Computed values

At the DFT (PBE) level, AgCuAl2S4 (I-4, no. 82) shows a density of 3.644 g/cm³, a mean distance to the nearest neighbour of 2.319 Å, a lattice constant a of 5.518 Å and a mean distance from the Al site to its 4 nearest neighbours of 2.282 Å.
According to rigid-ion Morse (force field), alpha-quartz germanium dioxide (uniaxial ε_[11-20] = +1.5%, ε_⊥ = 0) has an energy relative to the unstrained cell of 0.613 meV/atom and a uniaxial stress, positive in tension of 0.773 GPa.
At the revPBE level, CoAgAl (I4mm) shows a formation energy of -0.05 eV/atom.
At the HSE06@PBE level, tetragonal lithium indium oxide (uniaxially strained by +1% along [001]) shows a theoretical smallest direct gap of 4.033 eV.
At the PET-MAD-S 1.6 (machine-learned potential) level, Ta3VSe10 (P-4, no. 81) shows a lowest optical phonon at the zone centre (negative if imaginary) of 44.23 cm⁻¹.
According to revPBE, LaMn2Ni3 (P6/mmm, no. 191) has a net magnetic moment of 1.28 μB/atom.
At the DFT (PBE) level, cubic perovskite strontium zirconate (remark: doubtful) shows a hole mass (harmonic mean over directions) of 1.266 m_e.
At the rev-vdW-DF2 level, Sn2SeH2 (C2/m) shows a theoretical smallest direct gap of 0.988 eV.